Simulation summary

molybdenite (molybdenum(IV) sulfide) in P6_3/mmc, hexagonal, C_{S}–W_{Mo} complex, 2H phase, experimental lattice parameters, -1 charge state, Cs symmetry; RPBE; carbon–tungsten bond distance in the defect center 2.044 Å